Calculated properties

crystal, symmetry, method, lowest optical phonon at the zone centre (negative if imaginary) [cm⁻¹]
Au6Si, #123, AM05, 54.12
CrFe3Te4, #215, MACE-MPA-0 (machine-learned potential), 49.30
Co5Pd2Ni5, #12, EAM (force field), 121.9
IrPd, I41/amd, SevenNet-0 (machine-learned potential), 82.85
Hf4NbC5, #87, SevenNet-l3i5 (machine-learned potential), 126.7
GeSbSe, #12, PET-MAD-S 1.6+D3(BJ) (machine-learned potential), 39.95
Ag9Al5In, #146, PET-OMAD-S (machine-learned potential), -38.03
Ca2RuSbO6, C2/m, MACE-MPA-0 (machine-learned potential), 81.28